PBE run on Ag₂Na (#227), neutral H in an interstitial position, 24 atoms per supercell finished: DOS near EF (about ±0.4 eV) = 0.275 states/eV per atom
PBEsol run on yavapaiite-type BaGeO₈P₂ (#12) finished: lattice parameter along the a axis = 7.979 Å, b = 5.104 Å, c-axis lattice parameter = 7.711 Å
revPBE run on LaCu2In, (110) film, about 7 Å thick, with Sc for the outermost In finished: calculated energy gap = 0.00 eV
PBEsol run on chalcopyrite silver indium selenide (#122), Ge replacing In, 12.5% Ge doping finished: calculated occupied-unoccupied gap = 0.000 eV